Computed values

| crystal | symmetry | system | theory | remark | result | measured |
|---|---|---|---|---|---|---|
| GeSi2 | C2/m, no. 12 | +3% axial strain in the [100] direction | GFN1-xTB (tight binding) | - | energy relative to the unstrained cell 6.316 meV/atom; uniaxial stress, positive in tension 2.938 GPa | - |
| Sr2HfMnO6 | P4/mmm | at 20 GPa | DFT (PBE) | not the ground state | net moment 0.30 μB per atom | - |
| ScTeI | - | two-dimensional structure | DFT (PBEsol) | - | mean electron mass 0.70 electron masses | - |
| perovskite SrTaNO2 | I4/mcm | +4.5% biaxial strain in the (100) plane | PET-OMat-S (machine-learned potential) | - | volume 14.1 Å³ per atom | - |
| LiGdSe2 | R-3m, no. 166 | - | DFT (PBEsol) | - | lattice constant a 4.055 Å; lattice constant c 19.10 Å; density 5.899 g/cm³; mean distance to the nearest neighbour 2.819 Å | - |
| SiCO4 | C2, no. 5 | at a pressure of 2.5 GPa | SevenNet-l3i5 (machine-learned potential) | - | volume 12.9 Å³ per atom | - |
| ordered Sn0.5Ge0.5Se | - | two-dimensional structure, under an in-plane biaxial strain of +1.2% | DFT (PBE) | doubtful: the k-points may have missed a band edge, or a crossing of bands | mean electron mass 0.51 electron masses | - |
| Ge7C | P-43m | - | GFN1-xTB (tight binding) | without LO-TO splitting | top optical phonon 311 cm⁻¹ | - |
| Ta3NbSe16I2 | F222 | -2% uniaxial strain along [001] | DFT (PBEsol) | - | longest distance from Ta to its first shell of neighbours 2.705 Å; mean transverse strain 0.322 % | - |
| CsSbP2O8 | P-3, no. 147 | +1.6% axial strain in the [0001] direction | DFT (PBEsol) | - | lowest optical phonon at the zone centre (negative if imaginary) 49.32 cm⁻¹; mean electronic relative permittivity 2.801; long-wavelength refractive index (mean over directions) 1.674; birefringence (extraordinary less ordinary index) 0.002 | - |
| WS2 | P63/mmc | -1.2% uniaxial strain along [11-20] | DFT (PBE) | - | calculated smallest direct gap 1.904 eV | unstrained WS2 (P63/mmc): smallest direct gap 2.0 eV (300 K, A exciton transition energy, exciton binding not added) |
| Cd2Mn2SeTe3 | Cm, no. 8 | biaxially strained by +3% in the (001) plane | DFT (PBEsol) | - | volume 31.1 Å³ per atom | - |
| Ca6O4SeS | P-3m1, no. 164 | - | SevenNet-0 (machine-learned potential) | - | energy of formation -2.53 eV per atom | - |
| BaNbPO2 | P4/mmm | - | DFT (PBEsol) | - | elastic constant C33 248.6 GPa; elastic constant C44 48.42 GPa; Poisson's ratio (Hill average) 0.269; longitudinal speed of sound in a polycrystal 6.314 km/s; transverse speed of sound in a polycrystal 3.548 km/s; elastic Debye temperature 457.9 K | - |
| YAlO3 | R-3 | - | SevenNet-0 (machine-learned potential) | - | shear modulus (Hill average) 65.89 GPa; Young's modulus (Hill average) 174.4 GPa; elastic constant C11 276.2 GPa; elastic constant C12 139.8 GPa; elastic constant C13 97.28 GPa; elastic constant C33 268.1 GPa | - |
| Ti2GaC MAX phase | P63/mmc, no. 194 | +3.6% shear, axes [0001] and [11-20] | DFT (PBE) | - | calculated band gap 0.00 eV | - |
| FeCoPdCu | Pmmm | - | DFT (PBEsol) | - | lattice constant a 3.483 Å; lattice constant b 3.639 Å; lattice constant c 3.812 Å; density 9.786 g/cm³; mean distance to the nearest neighbour 2.519 Å; shortest distance from Pd to its first shell of neighbours 2.519 Å | - |
| Fe2Co2PtNi | P4mm, no. 99 | - | DFT (PBEsol) | doubtful: the k-mesh, or the interpolation on it, may be too coarse | density of states within about 0.2 eV of the Fermi level 0.766 states/eV per atom; spin polarisation near the Fermi level -55.22 % | - |
| TaWMoP3 | Cm | -2% biaxial strain in the (100) plane | DFT (PBE) | - | volume 14.6 Å³ per atom | - |
| W3S5Se | - | sheet | GFN1-xTB (tight binding) | - | calculated band gap 2.15 eV | - |
| dhcp Pd | - | biaxially strained by +2% in the (0001) plane | revPBE+SOC | - | density of states within about 0.2 eV of the Fermi level 2.221 states/eV per atom; mean Fermi velocity 2.081 10⁵ m/s | - |
| ordered Ge0.75Si0.25 | P63mc, no. 186 | - | MACE-MPA-0 (machine-learned potential) | - | lowest optical phonon at the zone centre (negative if imaginary) 58.26 cm⁻¹ | - |
| Mg10TlIn | C2, no. 5 | biaxially strained by -3.6% in the (001) plane | DFT (PBE) | doubtful | energy relative to the unstrained cell 11.23 meV/atom | - |
| GaAl2 | P-3m1, no. 164 | biaxially strained by +2.4% in the (0001) plane | DFT-LDA | - | density of states within about 0.2 eV of the Fermi level 0.380 states/eV per atom; mean Fermi velocity 13.85 10⁵ m/s | - |